{"formula": "FeCo3Ni3", "sg": "P63/m", "xc": "EAM (force field)", "C44 [GPa]": 53.72, "polycrystalline Poisson's ratio ν (Hill average)": 0.330, "aggregate compressional wave velocity VP [km/s]": 5.357, "aggregate shear-wave velocity VS [km/s]": 2.701, "elastic Debye temperature θD [K]": 404.3}
{"formula": "trigonal Zr3Ti3Ge2Si", "sg": "P31m", "xc": "hybrid DFT (HSE06)", "density of states within about 0.4 eV of the Fermi energy [states/eV per atom]": 0.469}
{"formula": "trigonal Ba3Ru2NiO9", "sg": "P-3m1", "xc": "HSE12", "remark": "not the ground state", "theoretical largest eigenvalue gap in the neighborhood of the Fermi level [eV]": 2.379, "theoretical E_LUMO − E_HOMO [eV]": 2.379, "maximum local spin moment [μB]": 1.804}
{"formula": "tetragonal Sn3Si5Ge8", "sg": "I-4", "case": "B_Si center (site 2 of 3), sublattice concentration 1/10", "xc": "DFT (PBEsol)", "remark": "doubtful: it relaxed to a cell whose proportions differ from the given one's by over 8%", "ΔE_sub [eV]": 0.93}
{"formula": "InTaO4", "sg": "C2/m", "xc": "N12", "remark": "doubtful: it includes the strain energy of another functional's geometry", "ΔHf [eV/atom]": -2.32}
{"formula": "(10-10) rhombohedral SrPtAl2 surface", "sg": "R-3m", "case": "9.9-Å-thick slab", "xc": "DFT (PBEsol)", "electron work function [eV]": 3.15}
{"formula": "(11-20) rhombohedral CoPd3 surface", "sg": "R-3m", "case": "4.0-Å-thick slab", "xc": "DFT (PBEsol)", "specific surface energy [J/m2]": 2.07}
{"formula": "(001) monoclinic PtSTe surface", "sg": "P2_1/m", "case": "13.4-Å-thick slab", "xc": "hybrid DFT (HSE06)", "electron work function [eV]": 4.81}
{"formula": "LaNiGeN", "sg": "P4/nmm", "case": "neutral Ni-on-Ge antisite, 32-atom cell", "xc": "HSEsol", "density of states within about 0.4 eV of the Fermi energy [states/eV per atom]": 0.319}
{"formula": "triclinic Hf9TiN4", "sg": "P-1", "case": "closely spaced impurity pair", "xc": "hybrid DFT (HSE06)", "remark": "doubtful: it includes the strain energy of another functional's geometry", "pair association energy (negative favors association) [eV]": -0.048}
{"formula": "CdTe", "sg": "Pnma", "case": "(110) surface, 7.9 Å film", "xc": "SevenNet-0 (machine-learned potential)", "specific surface energy [J/m2]": 0.18}
{"formula": "La2Pd4GaAl3", "sg": "C222", "case": "neutral Pd vacancy (site 1 of 3), 30-atom cell", "xc": "DFT (r2SCAN)", "density of states within about 0.4 eV of the Fermi energy [states/eV per atom]": 0.568}
{"formula": "(11-20) trigonal CoAs2O6 surface", "sg": "P-31m", "case": "9.6-Å-thick slab", "xc": "DFT-LDA", "remark": "not the ground state", "electron work function [eV]": 6.21}
{"formula": "(001) orthorhombic Ti2NbSn surface", "sg": "Cmcm", "case": "7.1-Å-thick slab", "xc": "DFT (r2SCAN)", "electron work function [eV]": 4.30}
{"formula": "triclinic ZnFePO5", "sg": "P-1", "case": "V_Fe^0 center (site 1 of 2), 32 atoms per supercell", "xc": "DFT (PBEsol)", "theoretical largest eigenvalue gap in the neighborhood of the Fermi level [eV]": 0.575, "theoretical E_LUMO − E_HOMO [eV]": 0.575}
{"formula": "rhombohedral ScAgTe2", "sg": "R3m", "case": "V_Te^0 center (4-fold site), 28-atom cell, μi = μi(pure element)", "xc": "hybrid DFT (HSE06)", "remark": "doubtful: it includes the strain energy of another functional's geometry", "ΔEf [eV]": 2.60}
{"formula": "rhombohedral FeCo3Si4", "sg": "R3", "xc": "HISS", "density of states within about 0.4 eV of the Fermi energy [states/eV per atom]": 0.113, "spin polarization near the Fermi level [%]": 98.35, "maximum local spin moment [μB]": 1.118}
{"formula": "rhombohedral LaIrAl2", "sg": "R3m", "case": "In_Al center (site 2 of 2), sublattice concentration 1/16", "xc": "DFT-LDA", "remark": "doubtful: it includes the strain energy of another functional's geometry", "ΔE_sub [eV]": 0.42}
{"formula": "Cu2Si", "sg": "P-62m", "case": "(10-10) surface, 21.9 Å film", "xc": "hybrid DFT (HSE06)", "electron work function [eV]": 4.71}
{"formula": "(010) orthorhombic Ni5As2 surface", "sg": "Ibam", "case": "11.2-Å-thick slab", "xc": "DFT (r2SCAN)", "mean NN distance [Å]": 2.303, "film thickness measured between the outermost atomic centers [Å]": 10.37, "shortest interatomic distance [Å]": 2.246}
{"formula": "CsAu2P", "sg": "Cmcm", "case": "(110) surface, 8.7 Å film", "xc": "DFT (r2SCAN)", "specific surface energy [J/m2]": 0.53}
{"formula": "trigonal Ga2AlBP4", "sg": "P3m1", "case": "P_Al^0 center, 32 atoms per supercell", "xc": "DFT-LDA", "remark": "doubtful", "cell spin magnetic moment [μB]": 0.000}
{"formula": "rhombohedral TiCoAl2", "sg": "R-3m", "xc": "hybrid DFT (HSE06)", "theoretical band gap [eV]": 0.00}
{"formula": "Sc2SbS", "sg": "R3m", "case": "(11-20) surface, 3.7 Å film", "xc": "hybrid DFT (HSE06)", "theoretical band gap [eV]": 0.00}
{"formula": "tetragonal Sr2Ti2As2OF2", "sg": "I4/mmm", "case": "Mn_Ti center, 12.5% Mn doping", "xc": "DFT (PBEsol)", "unit cell dimension a [Å]": 3.992, "c-axis length [Å]": 19.33, "average of the 2 shortest interatomic distances from the doping site [Å]": 1.953, "change in cell volume per atom [%]": -0.642}
{"formula": "(100) orthorhombic Hf2Zr2CN surface", "sg": "Cmmm", "case": "11.3-Å-thick slab", "xc": "r2SCAN+SOC", "electron work function [eV]": 3.47}
{"formula": "monoclinic ZnCd2In3P3Se3", "sg": "Cm", "xc": "DFT (r2SCAN)", "elastic Debye temperature θD [K]": 255.9}
{"formula": "monoclinic Ir3PtGe4", "sg": "Pm", "case": "Al_Ge center (next to 4 Ir and 2 Pt), sublattice concentration 1/16", "xc": "DFT (r2SCAN)", "ΔE_sub [eV]": -0.61}
{"formula": "rhombohedral GeBi2Se4", "sg": "R3m", "case": "atomically thin sheet, number of layers: 1", "xc": "hybrid DFT (HSE06)", "remark": "doubtful", "electron affinity χ [eV]": 4.74}
{"formula": "In6TaVO8", "sg": "Pmm2", "xc": "hybrid DFT (HSE06)", "ΔHf [eV/atom]": -1.57}
{"formula": "triclinic In5SnSb2AsTe", "sg": "P1", "xc": "BEEF-vdW", "remark": "doubtful: it includes the strain energy of another functional's geometry", "ΔHf [eV/atom]": -0.12}
{"formula": "Mg3Cd3S4Te2", "sg": "P3m1", "case": "neutral Cd vacancy (next to 1 S and 3 Te), 48-atom cell", "xc": "DFT (r2SCAN)", "remark": "doubtful", "theoretical largest eigenvalue gap in the neighborhood of the Fermi level [eV]": 0.762}